DFT results

Compound & Symmetry & Functional & Remark & Formation energy [eV atom⁻¹] & observed \\
\hline
hexagonal SiSn & P63mc, #186 & DFT-PBEsol & - & 0.2 & - \\
hexagonal boron arsenide (BAs) & P63/mmc, #194 & DFT-PBE & - & 1.0 & - \\
trigonal Bi4SeS & P-3m1, #164 & MACE-MPA-0 (machine-learned potential) & doubtful: it includes the strain energy of another functional's geometry & -0.2 & - \\
orthorhombic In4P3As & Amm2, #38 & PET-OMAD-S (machine-learned potential) & - & -0.2 & - \\
orthorhombic Hf2CSi & Imm2, #44 & DFT (LDA) & doubtful: it includes the strain energy of another functional's geometry & -0.4 & - \\
β-zinc pyrophosphate & - & DFT-PBE & - & -1.9 & Zn2P2O7 (C2/c): formation enthalpy -600 kcal/mol (single crystal, 298.15 K) \\
rhombohedral HfTiN2 & R3m, #160 & DFT-r2SCAN & - & -1.7 & - \\
tetragonal Na2HfVO4 & P4/mmm, #123 & LAK & doubtful: it includes the strain energy of another functional's geometry & -2.5 & - \\
orthorhombic TiNbSi4 & F222, #22 & PET-OMAD-S (machine-learned potential) & - & -0.7 & - \\
hexagonal Ba3Fe2TeO9 & P63mc, #186 & PBE+U & - & -2.4 & - \\
cubic sodium disulfide (NaS) & Pm-3m, #221 & revPBE & doubtful: it includes the strain energy of another functional's geometry & -0.4 & Na2S2 (P-62m): formation enthalpy -94.9 kcal/mol (298 K) \\
B5AlN6 & P31m & PET-OMat-S (machine-learned potential) & - & -1.1 & - \\
hexagonal TbFe3Si2 & P6/mmm, #191 & DFT-PBE & - & -0.5 & - \\
monoclinic HfZrN2 & C2/m, #12 & DFT (LDA) & doubtful: it includes the strain energy of another functional's geometry & -2.2 & - \\
Ba4AuVO6 & Cmcm & PBE+U & - & -2.5 & - \\
tetragonal Sn2CGe & P-4m2, #115 & DFT (LDA) & - & 0.7 & - \\
orthorhombic GeSc2Se2Te2 & Imm2, #44 & PET-OMAD-S (machine-learned potential) & - & -1.0 & - \\
Si5Ge11 & P3m1 & DFT-r2SCAN & - & 0.0 & - \\
cubic RbAgSe & F-43m, #216 & DFT-r2SCAN & - & -0.5 & - \\
NaLuVO4 & I4mm & DFT-r2SCAN & doubtful: it includes the strain energy of another functional's geometry & -2.9 & - \\
orthorhombic Fe3Ni2 & Fmmm, #69 & PET-OMat-S (machine-learned potential) & - & 0.0 & - \\
hexagonal Ni2In & P63/mmc & DFT (LDA) & - & 0.0 & - \\
rhombohedral SrGeSb & R3, #146 & DFT-PBEsol & - & -0.4 & - \\
tetragonal PtCo2Ni & P4/mmm, #123 & MACE-MPA-0 (machine-learned potential) & - & -0.1 & - \\